Simulation summary

Crystal	Symmetry	Theory	Remark	Result
CaZn2Ga4	C2/m	r²SCAN	-	hyperbolic spectral bandwidth Δ(ħω) 0.00 eV; average interband ε₂ between 800 and 2500 nm 44
Zr2NiGeSi	C2/m	r²SCAN	-	second-order elastic constant C44 103 GPa; second-order elastic constant C55 86.0 GPa; second-order elastic constant C66 95.1 GPa; second-order elastic constant C15 -13.3 GPa; second-order elastic constant C25 11.2 GPa; second-order elastic constant C35 13.6 GPa
LaNi2Al9	I41/amd	r²SCAN	-	K_0 103 GPa
Cu2MnTi3S8	R-3m	r²SCAN	metallic, and in good metals electrons carry most of the heat	bulk-to-shear modulus ratio 2.38; longitudinal speed of sound 6.02 km/s; shear-wave speed c_s 3.12 km/s; average sound velocity 3.50 km/s; T_Debye 398 K; minimum lattice contribution to the thermal conductivity 1.0 W/(m K)